Simulation summary

Fr$_{2}$MoOCl$_{5}$ (100) [No. 107], t$_{film}$ = 7.3 Å | BEEF-vdW | electron affinity (EA): 4.64 eV
TaMoSe4 [Cm], sheet, 2 layers | r2SCAN+D3(BJ) | electron affinity (EA): 5.35 eV
SrIn$_{2}$N$_{2}$ (11-20) [No. 194], t$_{film}$ = 7.0 Å | r2SCAN | electron affinity (EA): 2.79 eV
RbCaCl$_{3}$ (100) [No. 127], t$_{film}$ = 11.1 Å | HSE12 | electron affinity (EA): 1.78 eV
RbLiCdS$_{2}$ (010) [No. 12], t$_{film}$ = 6.3 Å | HISS | electron affinity (EA): 2.73 eV
Hg3STe2 [I-4m2], (100) surface, 4.5 Å film | LAK | electron affinity (EA): 4.06 eV
WMoSTe$_{3}$ [No. 11], isolated sheet, number of layers: 2 | HSE06 | electron affinity (EA): 3.41 eV
HfTi$_{2}$VO$_{8}$ (001) [No. 71], t$_{film}$ = 9.9 Å | HSE06 | electron affinity (EA): 5.28 eV
Sr$_{6}$S$_{5}$Se (010) [No. 12], t$_{film}$ = 12.7 Å | r2SCAN | electron affinity (EA): 1.63 eV
GaAl$_{4}$N$_{5}$ (110) [No. 87], t$_{film}$ = 4.6 Å | HSE06 | electron affinity (EA): 3.21 eV
W$_{2}$Mo$_{3}$Se$_{10}$, isolated sheet | LDA | electron affinity (EA): 4.27 eV
Cd$_{3}$O$_{2}$Cl$_{2}$ (001) [No. 14], t$_{film}$ = 14.9 Å | LDA | electron affinity (EA): 4.91 eV
Bi$_{2}$S$_{2}$Se (010) [No. 71], t$_{film}$ = 5.5 Å | TM | electron affinity (EA): 3.87 eV
NaTlO$_{2}$ (101) [No. 141], t$_{film}$ = 12.8 Å | HSE06 | electron affinity (EA): 3.29 eV
InGa$_{2}$Al$_{2}$Sb$_{5}$ (010) [No. 8], t$_{film}$ = 4.4 Å | HISS | electron affinity (EA): 3.62 eV
LiTl$_{2}$GaF$_{6}$ (11-20) [No. 164], t$_{film}$ = 5.9 Å | HSEsol | electron affinity (EA): 2.10 eV
Ag$_{2}$GeSSe$_{2}$ (100) [No. 36], t$_{film}$ = 6.1 Å | LDA | electron affinity (EA): 4.68 eV
Nb$_{3}$VN$_{4}$ (11-20) [No. 156], t$_{film}$ = 4.7 Å | HSE06 | electron affinity (EA): 3.25 eV
MgC$_{2}$ (100) [No. 136], t$_{film}$ = 11.8 Å | HSE06 | electron affinity (EA): 3.77 eV
V$_{2}$AgO$_{6}$ (100) [No. 2], t$_{film}$ = 10.4 Å | r2SCAN (remark: doubtful) | electron affinity (EA): 6.63 eV
In$_{3}$GaAsSb$_{3}$ (11-20) [No. 160], t$_{film}$ = 6.7 Å | HSE06 | electron affinity (EA): 4.32 eV
Mg$_{2}$Zn$_{3}$S$_{5}$ (100) [No. 119], t$_{film}$ = 7.7 Å | r2SCAN | electron affinity (EA): 3.22 eV
LiP (010) [No. 14], t$_{film}$ = 4.9 Å | HLE17 | electron affinity (EA): 4.81 eV
Cd$_{2}$STe (100) [No. 31], t$_{film}$ = 6.5 Å | r2SCAN+D3(BJ) | electron affinity (EA): 3.73 eV